At the r2SCAN+rVV10 level, a neutral H interstitial in MnF2 (Pbcn) (24-atom cell) shows a net spin magnetization integrated over the cell of 1 μ_B and a maximum site-projected spin moment of 4.414 μ_B.
At the MS0 level, Bi replacing Mn in quadruple perovskite CaCu₃Mn₄O₁₂ (Im3̄) (substituted fraction x = 1/8) (remark: doubtful: the moment doesn't fit the electron count, so bands are partly filled on this k-mesh) shows a net spin magnetization integrated over the cell of 27.2 μ_B and a maximum site-projected spin moment of 3.006 μ_B.
At the PBEsol level, the neutral F vacancy (site 2 of 8) in CaZn₃F₈ (Cm) (36-site supercell) shows a net spin magnetization integrated over the cell of 0.945 μ_B and a maximum site-projected spin moment of 0.085 μ_B.
At the r2SCAN level, Si replacing P (site 2 of 2) in RbP₂H₃O₆ (P1̄) (substituted fraction x = 1/4) shows a net spin magnetization integrated over the cell of 1 μ_B and a maximum site-projected spin moment of 0.119 μ_B.
At the PBEsol level, the neutral Cl vacancy (5-fold site) in Cs₂InCl₅ (I4mm) (32-site supercell) shows a net spin magnetization integrated over the cell of 0.997 μ_B and a maximum site-projected spin moment of 0.305 μ_B.
According to r2SCAN+rVV10, Sb replacing Se (next to 4 Cd) in MgCd₄Se₅ (I4̄) (substituted fraction x = 1/15) has a net spin magnetization integrated over the cell of 1 μ_B and a maximum site-projected spin moment of 0.312 μ_B.
According to HSE06, As replacing Se in K₅CoSeO₂ (P4/mmm) (substituted fraction x = 1/4) has a net spin magnetization integrated over the cell of 9 μ_B and a maximum site-projected spin moment of 1.869 μ_B.
At the r2SCAN level, Sc substituting for Ca in CaAl2O4 (P21/m) (1 in 4) shows a net spin magnetization integrated over the cell of 1 μ_B and a maximum site-projected spin moment of 0.596 μ_B.
According to PBEsol+D3(BJ), As substituting for C (2-fold site) in K3CuC4N4 (R3c) (1 in 8) has a net spin magnetization integrated over the cell of 1 μ_B and a maximum site-projected spin moment of 0.160 μ_B.
At the PBEsol level, the neutral B vacancy (site 5 of 6) in B₃P₂Sb (P3m1) (48-site supercell) (remark: doubtful) shows a net spin magnetization integrated over the cell of 0.250 μ_B and a maximum site-projected spin moment of 0.039 μ_B.
At the r2SCAN+rVV10 level, Ti replacing Sc in MgScCrS₄ (Imma) (substituted fraction x = 1/4) shows a net spin magnetization integrated over the cell of 13 μ_B and a maximum site-projected spin moment of 2.918 μ_B.
At the SCAN+rVV10 level, a neutral In vacancy in BaAgInP2 (C2/m) (30-atom cell) shows a net spin magnetization integrated over the cell of 0.932 μ_B and a maximum site-projected spin moment of 0.176 μ_B.
According to PBEsol, Ge substituting for B (site 2 of 2) in NiB4O7 (Cmcm) (12.5% Ge) has a net spin magnetization integrated over the cell of 3 μ_B and a maximum site-projected spin moment of 1.324 μ_B.
At the MS0 level, Re replacing Ge in thortveitite-type scandium pyrogermanate (substituted fraction x = 1/6) shows a net spin magnetization integrated over the cell of 1 μ_B and a maximum site-projected spin moment of 0.804 μ_B.
At the r2SCAN level, Co replacing Ge in stannite-type copper zinc germanium selenide (substituted fraction x = 1/4) (remark: doubtful: the moment doesn't fit the electron count, so bands are partly filled on this k-mesh) shows a net spin magnetization integrated over the cell of 2.214 μ_B and a maximum site-projected spin moment of 2.204 μ_B.
At the r2SCAN level, N replacing O (next to 2 Cd and 2 Zn) in MgCdZnO₃ (P4̄m2) (substituted fraction x = 1/24) shows a net spin magnetization integrated over the cell of 1 μ_B and a maximum site-projected spin moment of 0.588 μ_B.